According to DFT-PBEsol, Ni at the symmetric tilt GB in hcp Ru with boundary plane (11-21) and tilt axis [1-100] (1.19 solute atoms per nm²) (remark: the same calculation in r2SCAN missed its lab check) has an impurity segregation energy at its preferred segregation site, relative to its preferred site in bulk ruthenium (negative if bound) of -0.42 eV.